With optB88-vdW//rev-vdW-DF2, we obtain for IrF₆ adsorbed at the (011) face of IrSi with Si termination (axis convention b < a < c) (remark: the same calculation in rev-vdW-DF2 missed its lab check on binding energies) a harmonic free energy of adsorption at 10 Pa (200 °C) of -3.38 eV, a harmonic free energy of adsorption at 10 Pa (300 °C) of -3.14 eV and a harmonic free energy of adsorption at 10 Pa (400 °C) of -2.90 eV.
Calculations on an O atom (of a hydroxyl; neighbours Ga at 1.96 Å (which has 3 O), Ga at 2.17 Å (5 O), In at 2.22 Å (5 O); H at 1.002 Å; 1.0 Å from the defect) at an O vacancy holding two H (charge +2; as one H on metal and a hydroxyl; the missing O was bonded to 1 Ga and 2 Zn; nearest metals Ga at 1.8 Å, Zn at 2.5 Å, Zn at 2.8 Å, In at 3.1 Å and Ga at 3.7 Å) in amorphous InGaZnO₄ with a low mass density of 4.75 g cm⁻³ with LAK ΔSCF on r2SCAN geometries (remark: a learned potential made the glass; without the cell's charged background, about 0.2 eV higher per unit of positive charge) yield a core-level O 1s binding-energy shift (relative to its element's mean in the defect-free film) of 2.20 eV.
With rev-vdW-DF2 with HSE06 band edges, we obtain for the point defect Ga(Ba) in tetragonal BaTiO₃ (using elemental reference phases for the atomic chemical potentials) (remark: the perfect host is probably unstable at 0 K; not checked against measurements) a formation energy with Fermi level in mid gap of 4.42 eV and a most stable charge with Fermi level in mid gap of 1 e.
Calculations on the reaction Ru(EtCp)2 → C14H17Ru* + H* (by C-H scission; Ru(EtCp)2 = bis(ethylcyclopentadienyl)ruthenium) at a full inhibitor layer of acetic acid (bound by AcOH → C2H3O* + O* + ½ H2; 3.9 per nm²), less one molecule per cell, on bare Mo(110) slab (1.54 nm² slab cell, gas phase at 10 Pa) with transition-state theory on rev-vdW-DF2//r2SCAN+rVV10 (remark: not checked against measurements; assumes that the H is carried off; with estimated vibrations) yield a log10 of the net rate per site in s⁻¹, ignoring competing reactions (150 °C) of 1.4, a log10 of the net rate per site in s⁻¹, ignoring competing reactions (250 °C) of 0.8 and a log10 of the net rate per site in s⁻¹, ignoring competing reactions (350 °C) of 0.5.
Calculations on the gas-phase dissociation Zr(OMe)⁺ → Zr + OCH3⁺ (rearranged) with ωB97M-V//ωB97X-D3(BJ) (remark: not checked against measurements; an atom's spin-orbit lowering may be too small) yield a dissociation energy at 0 K of 5.89 eV.
Calculations on an inhibitor layer of octylphosphonic acid (bound by OctPO3H2 → PC8H18O3* + ½ H2) on bare Cu(111) (1.48 nm² cell, 0.7 molecules per nm²) with r2SCAN+rVV10 yield a fraction of the surface covered by the molecules' van der Waals spheres of 0.41, a diameter of the widest opening of 8.1 Å and a mean height of the molecules' top atoms above the surface of 4.5 Å.
With DFT-r2SCAN, we obtain for C at the Cu(111)/TiN(111) coincidence interface with Ti-terminated TiN (most favourable interstitial site, a single solute atom per 0.66 nm², 4:3 in-plane cell ratio, misoriented by 30°, TiN strained -2.4%/-2.4%) (remark: not checked against measurements; an idealized interface, with no sites tried inside the TiN) a segregation energy from an interstitial site in bulk Cu (negative if bound) of -2.34 eV.
Calculations on the reaction Ga (adatom) + Si (top layer) → Ga (top layer) + Si (adatom) (an adatom's exchange into the top layer) on clean Si(001)-(2×1) surface, εxx = εyy = +3.0% (slab model with a 2.51 nm² lateral cell) with transition-state theory on rev-vdW-DF2//r2SCAN+rVV10 (remark: not checked against measurements; a bare dimer is flat rather than buckled in some state; on this stretched face a flat dimer may be lower) yield a log10 of the rate constant of crossing the barrier in s⁻¹ (400 °C) of 1.6, a log10 of the rate constant of crossing the barrier in s⁻¹ (600 °C) of 4.1, a log10 of the rate constant of crossing the barrier in s⁻¹ (800 °C) of 5.7 and a log10 of the rate constant of crossing the barrier in s⁻¹ (1000 °C) of 6.8.
With HSE06 ΔSCF on r2SCAN+rVV10 geometries, we obtain for a C atom (in C5H13O2Si; bonded to 2 H, C and Si) of the adsorbed product of the step O-H* + Si(nPr)(OMe)3 → O-Si(nPr)(OMe)2* + MeOH on hydroxylated m-HfO₂(-111) with terminal and bridging OH coverages of 2.3 and 2.3 nm⁻² (adsorption density 0.76 nm⁻²) (remark: not checked against measurements; the product may have lower forms) a core-level C 1s binding-energy shift (relative to C bonded to 2 H, C and Si in gaseous Si(nPr)(OMe)3) of -0.97 eV.
Calculations on gaseous SeH⁺ (triplet, cation of: selenium monohydride) with B2GP-PLYP-D3(BJ)//ωB97X-D3(BJ) (remark: the singlet is spin-contaminated, so the true gap is probably about twice this) yield an electronic energy of the singlet relative to the triplet of 0.46 eV.
With DFT-r2SCAN, we obtain for GaAs [F-43m] (under a constant hydrostatic pressure of 4 GPa, in tension along [111], other stresses relaxed, stress and strain counted from the hydrostatic state) a strain enthalpy (at 1% tensile strain) of 1.0 meV/atom, a strain enthalpy (at 2.5% tensile strain) of 6.5 meV/atom, a strain enthalpy (at 5% tensile strain) of 25.4 meV/atom, a strain enthalpy (at 7.5% tensile strain) of 55.4 meV/atom, a strain enthalpy (at 10% tensile strain) of 94.9 meV/atom and a strain enthalpy (at 12.5% tensile strain) of 142.6 meV/atom.
Calculations on the Cr–Fe pair (neutral atoms, isolated) (stationary Cr atom bombarded by Fe at the stated lab energy, classical treatment, repulsive wall only, lowest state found) with scalar-relativistic r2SCAN (remark: not checked against measurements) yield a nuclear stopping cross section (at 207 eV) of 293 eV Å², a nuclear stopping cross section (at 622 eV) of 556 eV Å², a nuclear stopping cross section (at 2074 eV) of 1030 eV Å² and a nuclear stopping cross section (at 6222 eV) of 1620 eV Å².
Calculations on the (Sn(Si) + V(O)) complex in quartz (SiO₂) [P3₂21] (net spin moment: 0 μB for charge +2, 1 μB for charge +1) with DD-r2SCAN (remark: it has rearranged away from the named sites; one charge is never the lowest (negative U); an unsure charge correction) yield a mass-weighted displacement ΔQ between the charge states (+2/+1) of 16.37 amu^½ Å and a largest displacement of an atom between the charge states (+2/+1) of 1.44 Å.
Calculations on the (Ge(Al) + Nᵢ) complex in w-AlN (charge 0, atom: N with 1 N at 1.47 Å, 1 Ge at 1.75 Å and 3 Al at 2.03 to 2.12 Å, part of the defect) with HSE06 ΔSCF on r2SCAN geometries (remark: such values missed their lab check) yield a core-level N 1s binding-energy shift (relative to the perfect crystal) of 0.80 eV.
Calculations on NbCl₅ on an amorphous Al₂O₃ film surface with [OH] = 7.2 nm⁻² (intact molecule, surface coverage 0.90 nm^-2) with HSE06-D3//r2SCAN+rVV10 (remark: not checked against measurements; one small patch, and a learned potential made the glass; the surface is metastable, as it has a lower form) yield an adsorption energy (negative if bound) of -2.09 eV.
Calculations on the breaking of the Si-O bond in a cluster model of SiO₂, Si(OSiH₃)(OH)₂-OSiH₃, on reaction with HF in the aqueous phase (1 M etchant, 6 more waters treated explicitly, associative channel) with B3LYP-D4/C-PCM (remark: this method missed its lab check) yield a Gibbs energy rise at 25 °C (between the two points that set ωB97M-V's barrier) of 62.0 kJ/mol.
Calculations on gaseous SiH3(nBu) (name: butylsilane) with binary-encounter-Bethe (BEB) theory on Hartree-Fock orbitals with an ωB97M-V threshold (remark: not checked against measurements) yield a total electron-impact ionization cross section at 100 eV of 14.3 Å², a total electron-impact ionization cross section at 200 eV of 11.1 Å², a total electron-impact ionization cross section at 500 eV of 6.41 Å² and a total electron-impact ionization cross section at 1000 eV of 3.85 Å².
With optB88-vdW//rev-vdW-DF2, we obtain for Rh(acac)(CO)2 adsorbed on Rh(111) precovered with 10.2 O per nm² (1.57 nm² cell, acac: acetylacetonate) (remark: the same calculation in rev-vdW-DF2 missed its lab check on clean surfaces) an adsorption energy (negative if bound) of -1.40 eV.
With PBE0-D3(BJ)/SMD//B3LYP-D4 with no outer waters, we obtain for the aqueous conversion of [In(C2H7NO)(OH)(H2O)3]²⁺ (distorted octahedral, singlet, ligand bound by 1 alcohol OH and 1 amine N, protonated at coordinated alcohol O) to [In(C2H7NO)(OH)(H2O)4]²⁺ (octahedral, singlet, ligand bound by 1 amine N, protonated at alcohol O) (balanced by liquid water; ligand, in any protonation state: ethanolamine) (remark: not checked against measurements) a standard Gibbs energy change at 25 °C of 11.9 kJ/mol.
With r2SCAN-D4//ωB97X-D3(BJ), we obtain for gaseous MoO2Cl (name: chlorodioxomolybdenum) (remark: not checked against measurements; a ground state's spin is unsure) an adiabatic electron affinity of 2.33 eV and an anion vertical detachment energy of 2.65 eV.
With ωB97X-D3(BJ), we obtain for gaseous WOI2⁻ (doublet, anion of: diiodooxotungsten) a Hirshfeld charge on the W atom of 0.02 e, a Hirshfeld charge on the O atom of -0.38 e, a Hirshfeld charge on each I atom of -0.32 e, a Hirshfeld spin population on the W atom of 0.89, a Hirshfeld spin population on the O atom of -0.03 and a Hirshfeld spin population on each I atom of 0.07.
Calculations on B on N's site in BN [F-43m] (in its lowest form at each charge) with DFT-HSE06 (remark: the spin is unsure; not checked against measurements) yield a change in formation energy at a hydrostatic volume change of -1.5% (charge 0) of 170 meV, a change in formation energy at a hydrostatic volume change of +1.5% (charge 0) of -169 meV, a change in formation energy at -2% biaxial strain in the (001) plane in the most favourable orientation (charge 0) of 158 meV, a change in formation energy at +2% biaxial strain in the (001) plane in the most favourable orientation (charge 0) of -437 meV, a change in formation energy at -1% strain under uniaxial stress along [110] in the most favourable orientation (charge 0) of 73 meV and a change in formation energy at +1% strain under uniaxial stress along [110] in the most favourable orientation (charge 0) of -142 meV.
With ωB97M-V//ωB97X-D3(BJ), we obtain for the gas-phase dissociation GeOI2⁺ → GeI2 + O⁺ (remark: not checked against measurements) a dissociation energy at 0 K of 7.73 eV.
With CCSD(T)//PBE0-D3(BJ), we obtain for the gas-phase reaction Se(nPr)2 → SeH(nPr) + propene (remark: not checked against measurements) a reaction enthalpy at 298 K of 81.9 kJ/mol.
Calculations on gaseous Sr(OH) (name: hydroxostrontium) with ωB97M-V without VV10//ωB97X-D3(BJ) yield a dipole moment of 1.39 D.
With r2SCAN+rVV10, we obtain for the reaction HfCl4 → HfCl3* + Cl* at a full inhibitor layer of pyrrole (bound by pyrrole → C4H4N* + ½ H2; 4.7 per nm²) on bare W(110) slab (1.48 nm² of surface per supercell) a Bader charge of the reacting W atom at the transition state of 0.22 e, a Bader charge of the reacting Hf atom at the transition state of 2.35 e and a Bader charge of the reacting Cl atom at the transition state of -0.66 e.
Calculations on atomic O adsorbed on GaN(0001), with OH on three in four of the top Ga atoms and H2O on the rest (coverage 0.95 per nm²) with r2SCAN+rVV10 (remark: the slab has an unscreened polarization field; the surface is metastable, as it has a lower form; a bond of the surface opens) yield a deformation energy of the surface of 2.03 eV, an interaction energy of the deformed adsorbate and surface of -4.05 eV, a nonlocal dispersion term of the adsorption energy of -0.12 eV, a zero-point energy change on adsorption of 0.09 eV and a highest harmonic wavenumber of the adsorbate of 915 cm-1.
Calculations on the elementary step Ru(CH₃)Cl(CO)₃* + * → RuCl(CO)₃* + CH₃* on Al-terminated RuAl(100) with r2SCAN+rVV10//rev-vdW-DF2 (remark: the same calculation in rev-vdW-DF2 missed its lab check; no saddle, as the path falls straight to the products) yield an energy of the proposed path's top above the adsorbed reactant of 0.33 eV.
Calculations on the P63mc phase of ZnO incorporating 2.6×10²¹ B atoms per cm³ in place of 6.25% of its Zn atoms (neutral dopants in a periodic supercell, lattice constants fixed at the undoped r2SCAN values, 3m site symmetry) with DFT-r2SCAN (remark: not checked against measurements) yield a mean nearest-neighbor distance of B of 1.540 Å, a shortest nearest-neighbor distance of B of 1.527 Å, a longest nearest-neighbor distance of B of 1.544 Å, a displacement of B from the lattice site of 0.04 Å and a mean nearest-neighbor distance of the replaced atom in the undoped host of 1.973 Å.
With DFT-r2SCAN, we obtain for Al on La's site next to interstitial O in hexagonal La2O3 [P-3m1] (in its lowest form at each charge) (remark: not checked against measurements) a relaxation volume (charge +1, Fermi level at the valence band top) of 0.9 Å³ and a relaxation volume (charge +1, Fermi level at the conduction band bottom) of 1.2 Å³.
Calculations on hydroxylated monoclinic ZrO₂(-111) (4.5 bridging OH per nm²) with adsorbed N₂O (intact molecule, surface coverage 0.75 nm^-2) with r2SCAN+rVV10 yield a net Bader charge on the adsorbate of -0.01 e and a vacuum level shift on adsorption of -0.12 eV.
Calculations on the gas-phase reaction Hf(CH3)2Cp2 + Si(NH2)4 → Hf(NHSi(NH2)3)(CH3)2Cp + CpH (second reactant: a molecular model of an amino group; surface modeled: silicon nitride) with transition-state theory with Eckart tunneling on ωB97M-V//ωB97X-D3(BJ) (remark: not checked against measurements; another of the model's groups binds in the highest saddle, which may lie too low) yield a log10 of the rate constant in cm³ molecule⁻¹ s⁻¹ (100 °C, high-pressure limit) of -29.4, a log10 of the rate constant in cm³ molecule⁻¹ s⁻¹ (200 °C, high-pressure limit) of -26.8, a log10 of the rate constant in cm³ molecule⁻¹ s⁻¹ (300 °C, high-pressure limit) of -24.9 and a log10 of the rate constant in cm³ molecule⁻¹ s⁻¹ (400 °C, high-pressure limit) of -23.6.